First-principles data

Calculations on the band of the Si-Si stretch of SiH3 bonded to Si (mixed with the motion of the slab's own bonds; Si-Si stretch of SiH2 bonded to two Si; one mode per cell) at the reacting site after the step Si2H6(g) → Si2H5* + H* (at two bonded surface atoms (bare Si and bare Si)) on (110)-oriented silicon with hydrogen surface termination outside the reaction site (cell covering 1.3 square nanometres) with r²SCAN+rVV10 (remark: not checked against measurements; this method's intensities are noisy on Si and Ge, and weak ones by twofold or more; the product may have lower forms; less sure, as it couples to atoms that were held) yield an infrared band strength per cell for out-of-plane polarisation of 0.1 km/mol.

With DFT (PBEsol), we obtain for the band of the bend of OH bonded to Si (mixed with the motion of the slab's own bonds; Si-O stretch of OH bonded to Si; 2 modes per cell) at the reacting site before the step O-H* + InMe3 → O-InMe2* + CH4 on OH-terminated α-cristobalite SiO₂(101) with 4.9 single Si-OH groups per nm² (cell covering 1.6 square nanometres) (remark: not checked against measurements; rough, from few k-points) a per-cell infrared absorption intensity summed over x and y in the surface plane of 110 km/mol.